When a neutral N vacancy (site 1 of 8) in SiGe5N8 [Pm] (28-atom cell, from the pure elements) is calculated with PBE+D3(BJ) (remark: doubtful: it includes the strain energy of another functional's geometry), the formation energy E_f is 3.5 eV. When Ge_Si^× in IrCoGeSi [P21, monoclinic] (32-atom cell, from the pure elements) is calculated with DFT (r2SCAN) (remark: doubtful: it includes the strain energy of another functional's geometry), the formation energy E_f is 0.8 eV. We ran DFT (PBEsol) on V_Si^× in fluorite-type CoSi2 (24-atom cell, Co-rich) (remark: doubtful: it includes the strain energy of another functional's geometry) and found that its formation energy E_f is 2.1 eV. When N_i^× in Ti2Ag [I4/mmm, tetragonal] (under +2% of biaxial strain in the (001) plane, 27-atom cell, Ti-rich) is calculated with PET-MAD-S 1.6 (machine-learned potential), the formation energy E_f is -2.7 eV. When a neutral N vacancy (next to 3 Al and 3 Ga) in Sc2GaAlN4 [R3m] (32-atom cell, from the pure elements) is calculated with DFT (LDA) (remark: doubtful: it includes the strain energy of another functional's geometry), the formation energy E_f is 2.8 eV. We ran PBE+D3(BJ) on Zn_Mg^× in Mg2ZnO3 [Immm, orthorhombic] (under +1.5% of biaxial strain in the (001) plane ({110} on the underlying cubic axes), 30-atom cell, from the pure elements) (remark: doubtful: it includes the strain energy of another functional's geometry) and found that its formation energy E_f is 2.8 eV. We ran SevenNet-l3i5 (machine-learned potential) on V_N^× (next to 6 Hf) in ordered Hf0.5Zr0.5N [P-3m1, trigonal] (32-atom cell, from the pure elements) and found that its formation energy E_f is 3.1 eV. When V_N^× in w-BN (48-atom cell, N-rich) is calculated with DFT (r2SCAN), the formation energy E_f is 8.2 eV. When Fe_V^× in V2MnFe [P4/mmm, tetragonal] (32-atom cell, from the pure elements) is calculated with MACE-MPA-0 (machine-learned potential), the formation energy E_f is 0.7 eV. We ran rSCAN on a neutral Si vacancy in HfPtSi [F-43m] (24-atom cell, from the pure elements) (remark: doubtful: it includes the strain energy of another functional's geometry) and found that its formation energy E_f is 3.7 eV. We ran DFT (PBEsol) on As_Al^× (next to 4 As) in Al3PAs2 [I-4m2, tetragonal] (30-atom cell, from the pure elements) (remark: doubtful: it includes the strain energy of another functional's geometry) and found that its formation energy E_f is 2.3 eV. We ran PET-OMat-S+D3(BJ) (machine-learned potential) on V_S^× (site 5 of 6) in WMo3S6Se2 [P3m1, trigonal] (36-atom cell, from the pure elements) and found that its formation energy E_f is 3.4 eV.